Computed values

reaction Mo((CH3)3CN)(N(CH3)2)2* → Mo(N(CH3)2)2* + (CH3)3CN* on Mo(321) by harmonic transition-state theory on optB88-vdW//rev-vdW-DF2 (remark: the same calculation in rev-vdW-DF2 missed its lab check on barriers) → log10 of the forward rate coefficient in s⁻¹ at 200 °C 8.4, log10 of the forward rate coefficient in s⁻¹ at 300 °C 9.2, log10 of the forward rate coefficient in s⁻¹ at 400 °C 9.7, log10 of the reverse rate constant in s⁻¹ at 300 °C, per site at unit coverages 1.5
the reaction CH3C(CH)(CH3)NH2* → CH3C(C)(CH3)NH2* + H* on Ru(0001) by harmonic transition-state theory on rev-vdW-DF2 (remark: this method missed its lab check on barriers) → log10 of the forward rate coefficient in s⁻¹ at 200 °C 11.4, log10 of the forward rate coefficient in s⁻¹ at 300 °C 11.7, log10 of the forward rate coefficient in s⁻¹ at 400 °C 11.9, log10 of the reverse rate constant in s⁻¹ at 300 °C, per site at unit coverages 6.2
reaction Ir(Me-amd)(CO)2* + O* → Ir(CH3NC(CH3)NCH2)(CO)2* + OH* on Ir(111), Me-amd: N,N'-dimethylacetamidinate by harmonic transition-state theory on optB88-vdW//rev-vdW-DF2 (remark: the same calculation in rev-vdW-DF2 missed its lab check on barriers) → log10 of the forward rate constant in site⁻¹ s⁻¹ at 200 °C and unit coverages -0.3, log10 of the forward rate constant in site⁻¹ s⁻¹ at 300 °C and unit coverages 1.8, log10 of the forward rate constant in site⁻¹ s⁻¹ at 400 °C and unit coverages 3.3, log10 of the reverse rate constant in s⁻¹ at 300 °C, per site at unit coverages 4.3
the reaction N2H4* → NH2NH* + H* on Rh(111) by harmonic transition-state theory on r2SCAN+rVV10//rev-vdW-DF2 (remark: the same calculation in rev-vdW-DF2 missed its lab check on barriers; the slab's lower magnetic state isn't used) → log10 of the forward rate coefficient in s⁻¹ at 200 °C 5.4, log10 of the forward rate coefficient in s⁻¹ at 300 °C 6.7, log10 of the forward rate coefficient in s⁻¹ at 400 °C 7.6, log10 of the reverse rate constant in s⁻¹ at 300 °C, per site at unit coverages 1.8, log10 of the reaction probability per gas-surface collision at 300 °C 0.0